## NiRh2Zn4 (I4/mmm)
r2SCAN results
bulk modulus: 156 GPa

## Ba7Ca2Mn3V2O20 (R-3m)
HSE06 results
theoretical least direct gap: 3.59 eV

## Zr3TcZn2 (P4/mmm)
r2SCAN results
interband ε2 (3 eV): 19
interband ε2 (5 eV): 11

## Al4InAu3Ba2 (P-4m2)
r2SCAN results
elastic constant (C11): 116 GPa
elastic constant (C12): 33.3 GPa
elastic constant (C13): 55.2 GPa
elastic constant (C33): 99.4 GPa
elastic constant (C44): 40.0 GPa
elastic constant (C66): 20.8 GPa

## PuCd3Na4O8 (R-3m)
r2SCAN results
magnetisation: 0.11 T

## CuPt14Mo (P4/mmm)
r2SCAN results
states at the Fermi level per eV per atom of its element (Mo 4d): 1.28
states at the Fermi level per eV per atom of its element (Pt 5d): 1.11
states at the Fermi level per eV per atom of its element (Cu 3d): 0.43

## Be3Mn4Ge3O12S (P-43n)
r2SCAN+U results
field gradient Vzz (O): 8.29 ×10²¹ V/m²
field gradient's asymmetry (O): 0.69
quadrupole coupling size (O): 5.13 MHz
highest NQR line (O): 1.43 MHz
field gradient Vzz (S): 0.115 ×10²¹ V/m²
field gradient's asymmetry (S): 0.01

## Sn2Al3RuY3 (P-62m)
r2SCAN results
permittivity at 633 nm (ε1): 9.6
permittivity at 633 nm (ε2): 18

## Pt2Co2V (Cmcm)
r2SCAN results
states at the Fermi level: 0.63 per eV per atom

## Cr2Pd4Au3 (C2/m)
r2SCAN results
states at the Fermi level per eV per atom of its element (Cr 3d): 1.00
states at the Fermi level per eV per atom of its element (Pd 4d): 0.38
states at the Fermi level per eV per atom of its element (Au 5d): 0.12

## SnSrSe2 (Pmn21)
r2SCAN+rVV10 shifted to the HSE06 gap results
refractive index at long wavelengths: 3.37
electronic permittivity: 11.3
refractive index at 589 nm: 3.98
birefringence at long wavelengths: 0.716
birefringence at 589 nm: 0.977
onset of direct absorption at 1 per μm: 1.00 eV

## CsSrGaSe3 (Cmcm)
HSE06 results
theoretical band gap: 2.1 eV